When the (001) surface of orthorhombic lanthanum iodide (LaI3) (Cmcm) (I-terminated, with LaI beneath) is calculated with r2SCAN+rVV10, the azimuthally averaged tensile surface stress is 0.5 N/m.
When the (101) surface of tetragonal strontium palladium germanide SrPdGe3 (I4mm) (Sr-terminated, with Ge beneath) is calculated with r²SCAN, the electron work function is 2.35 eV.